First-principles data

With r2SCAN, we obtain for WTi4C4N [No. 63] a magnetic moment of 0.00 μB/atom.

Calculations on Rh2Co [No. 71] with r2SCAN yield a magnetic moment of 1.29 μB/atom.

Calculations on ThYC2As [No. 63] with r2SCAN yield a magnetic moment of 0.00 μB/atom.

With r2SCAN, we obtain for OsNb2B2 [No. 128] a magnetic moment of 0.00 μB/atom.

With r2SCAN, we obtain for MnCu5Se4 [No. 74] a magnetic moment of 0.40 μB/atom.

Calculations on CdZn3In2Al2As4S4 [Cmm2] with r2SCAN yield a magnetic moment of 0.00 μB/atom.

With r²SCANh, we obtain for Cd26BaOS26 [No. 225] a magnetic moment of 0.00 μB/atom.

With r2SCAN, we obtain for Pd2RuCa6 [No. 189] a magnetic moment of 0.00 μB/atom.

Calculations on Al12Hf [No. 176] with r2SCAN yield a magnetic moment of 0.00 μB/atom.

With r2SCAN, we obtain for Zr3As [No. 129] a magnetic moment of 0.00 μB/atom.

With HSE06, we obtain for magnesium aluminum oxide (MgAl2O4) [No. 160] a magnetic moment of 0.00 μB/atom.

With r2SCAN, we obtain for KY2C4N7 [No. 11] a magnetic moment of 0.00 μB/atom.